Simulation summary

Task: estimate the rVV10 result for V3Te2 in I4/mmm.
Answer: softest optical mode frequency at q = 0 (negative if unstable) 45.93 cm⁻¹

Q: What does r²SCAN give for LaTi2GaC in P4/mmm?
A: The softest optical mode frequency at q = 0 (negative if unstable) is -129.2 cm⁻¹.

Q: What does LDA give for Ni2Ge in P63/mmc (+1% biaxial strain in the (11-20) plane)?
A: The softest optical mode frequency at q = 0 (negative if unstable) is 81.11 cm⁻¹.

Task: estimate the MACE-MPA-0 (machine-learned potential) result for tetragonal CaTiPt₂Al in I4̄m2, No. 119.
Answer: softest optical mode frequency at q = 0 (negative if unstable) 90.13 cm⁻¹

Q: What does GGA-PBEsol give for CrB-type NiB (-4.5% axial strain along [010] at fixed cross-section)?
A: The softest optical mode frequency at q = 0 (negative if unstable) is 234.5 cm⁻¹.

Q: What does HSE give for Y3InN in Pm-3m (+0.75% biaxial strain in the (001) plane)?
A: The softest optical mode frequency at q = 0 (negative if unstable) is 111.7 cm⁻¹.

Task: estimate the PET-OMat-S (machine-learned potential) result for tetragonal SrPdIrGe₂ in I4̄m2, No. 119.
Answer: softest optical mode frequency at q = 0 (negative if unstable) 96.05 cm⁻¹

Task: estimate the SevenNet-l3i5 (machine-learned potential) result for trigonal V₄CN in P3̄m1, No. 164.
Answer: softest optical mode frequency at q = 0 (negative if unstable) 74.14 cm⁻¹

Q: What does GFN1-xTB (tight binding) give for rhombohedral Ga₃AlP₃Sb in R3m, No. 160?
A: The softest optical mode frequency at q = 0 (negative if unstable) is 26.49 cm⁻¹.

Task: estimate the r²SCAN result for Heusler ScPd₂In in Fm3̄m, No. 225 (lattice fixed to that of TiPd₂In).
Answer: softest optical mode frequency at q = 0 (negative if unstable) 115.2 cm⁻¹

Q: What does HSE give for tetragonal ZrGaIn₂ in I4/mmm, No. 139?
A: The softest optical mode frequency at q = 0 (negative if unstable) is 88.27 cm⁻¹.

Q: What does PET-MAD-S 1.6 (machine-learned potential) give for orthorhombic TaMoN₂ in Pmn2₁, No. 31?
A: The softest optical mode frequency at q = 0 (negative if unstable) is 95.42 cm⁻¹.